## In2Au4BiSb [Amm2], 1/1 SL
WC results
remark: doubtful: it includes the strain energy of another functional's geometry
enthalpy of formation: -0.14 eV atom⁻¹

## Hf2AgN [P63/mmc]
LDA+SOC results
remark: doubtful: it includes the strain energy of another functional's geometry
enthalpy of formation: -1.08 eV atom⁻¹

## Zn2VSe2S2 [P-4], 2 + 2 superlattice
r2SCAN meta-GGA results
enthalpy of formation: -0.77 eV atom⁻¹

## YGe2 [P6/mmm]
r2SCAN meta-GGA results
enthalpy of formation: -0.53 eV atom⁻¹

## Na2SrSeS [P-3m1], 2/2 SL
WC results
remark: doubtful: it includes the strain energy of another functional's geometry
enthalpy of formation: -1.57 eV atom⁻¹

## TaMoC2 [P-6m2], 1/1 SL
RPA@r2SCAN results
enthalpy of formation: -0.23 eV atom⁻¹

## Hf4WRu [P4/mmm]
OFR2 results
remark: doubtful: it includes the strain energy of another functional's geometry
enthalpy of formation: -0.16 eV atom⁻¹

## Y4GePTe2 [Cmmm]
r2SCAN+SOC results
remark: doubtful: it includes the strain energy of another functional's geometry
enthalpy of formation: -1.50 eV atom⁻¹

## PbSnTeSe [Cm]
optB88-vdW results
remark: doubtful: it includes the strain energy of another functional's geometry
enthalpy of formation: -0.42 eV atom⁻¹

## Ba2Ag2BiSb [P-6m2], 1/1 SL
PET-MAD-S 1.6 (machine-learned potential) results
enthalpy of formation: -0.88 eV atom⁻¹

## Cs2LuScTe4 [R-3m], 2 + 2 superlattice
r2SCAN meta-GGA results
enthalpy of formation: -1.53 eV atom⁻¹

## Nb2Cr3Co [R-3m]
HSE06 hybrid DFT results
remark: doubtful: the cells may be in different spin or electronic states, so their differences needn't come from the stated change
enthalpy of formation: 0.66 eV atom⁻¹